compound	case	functional	remark	result
diamond cubic Si	substitutional Ag, charge -1, spin 1, about C3v symmetry, nucleus: Si with 4 Si at 2.35 to 2.36 Å, 3.85 Å from the atom with the most spin, mean of 6 alike	DD-PBE0 on HSE06 geometries	the ground state is unsure; the isotropic part lacks core polarization	A$_{iso}$(²⁹Si) -5.24 MHz; b(²⁹Si) (A∥ = a + 2b) -1.74 MHz
unmodified copper (111)	ordered monolayer of the phosphonic acid C10H6F17O3P (R-PO(OH)2 → RPO3H* + ½ H2, R = 1H,1H,2H,2H-perfluorodecyl), packing density 3.64 molecules/nm², 2 per supercell	r2SCAN+rVV10 on rev-vdW-DF2 geometries	not checked against measurements	grafting energy per molecule from the vapour onto the ungrafted surface (favourable when negative) -2.44 eV; work function Φ of the uncoated substrate 4.93 eV